DFT results

* lead metaarsenite [P21/c]: DFT (r2SCAN) magnetic moment per atom 0.0 μ_B/atom
* CsLiUF8 [I-4]: DFT (r2SCAN) magnetic moment per atom 0.0 μ_B/atom
* ScFe2BC [Cmcm]: DFT (r2SCAN) magnetic moment per atom 0.0 μ_B/atom
* trirutile magnesium bismuthate: hybrid DFT (HSE06) magnetic moment per atom 0.0 μ_B/atom
* TiIr3Al2 [P4/mmm]: DFT (r2SCAN) magnetic moment per atom 0.0 μ_B/atom
* Bi2O2(TeO3) [Aem2]: DFT (r2SCAN) magnetic moment per atom 0.0 μ_B/atom
* CuScS2 [Pnma]: DFT (r2SCAN) magnetic moment per atom 0.0 μ_B/atom
* AgHg2BSe4 [I-4]: r²SCAN+rVV10 magnetic moment per atom 0.0 μ_B/atom
* K2Mg2O3 [P21/c]: DFT (r2SCAN) magnetic moment per atom 0.0 μ_B/atom
* YWN2 [Pnma]: r²SCAN+rVV10 magnetic moment per atom 0.0 μ_B/atom
* AlB2-type ytterbium disilicide: DFT (r2SCAN) magnetic moment per atom 0.0 μ_B/atom
* SrCu2Ge2 [I4/mmm]: DFT (r2SCAN) magnetic moment per atom 0.0 μ_B/atom
* Mg32C15Sb [Im-3m]: hybrid DFT (HSE06) magnetic moment per atom 0.0 μ_B/atom
* RbAgHfTe3 [P21/m]: DFT (r2SCAN) magnetic moment per atom 0.0 μ_B/atom
* Ta11Cr4 [P42/mnm]: DFT (r2SCAN) magnetic moment per atom 0.0 μ_B/atom
* DyPdTl [P-62m]: DFT (r2SCAN) (remark: 4f moments left out) magnetic moment per atom 0.0 μ_B/atom
* kesterite-type CZSiS: DFT (r2SCAN) magnetic moment per atom 0.0 μ_B/atom
* BiAl2S4 [P4/nnc]: DFT (r2SCAN) magnetic moment per atom 0.0 μ_B/atom
* NaCa7Sn4Se16 [C2/m]: HSEsol magnetic moment per atom 0.0 μ_B/atom
* KNi2In9 [P6/mmm]: r²SCAN+rVV10 magnetic moment per atom 0.0 μ_B/atom
* Cu2Zn [P-3m1]: r²SCAN+D4 magnetic moment per atom 0.0 μ_B/atom
* CdIn2F4 [I4/mmm]: r²SCAN+rVV10 magnetic moment per atom 0.0 μ_B/atom
* AlZr4N3 [P63/mmc]: DFT (r2SCAN) magnetic moment per atom 0.0 μ_B/atom
* Pt3Bi4Se2 [P31m]: r²SCAN+rVV10 magnetic moment per atom 0.0 μ_B/atom